Calculated properties

r2SCAN run on CrNi₂B₄ (Immm), (112) slab finished: r²SCAN adsorption energy E_ads of molecularly adsorbed H₂S = -0.64 eV
r2SCAN run on BaPd₂Zn₂ (Fddd), (111) slab finished: r²SCAN adsorption energy E_ads of molecularly adsorbed H₂S = -0.59 eV
r2SCAN run on La2Pd4GaGe3 (P4mm), (001) surface finished: r²SCAN adsorption energy E_ads of molecularly adsorbed H₂S = -0.58 eV
r2SCAN run on Zr₇Pt₃ (P6₃mc), (10-10) slab finished: r²SCAN adsorption energy E_ads of molecularly adsorbed H₂S = -1.08 eV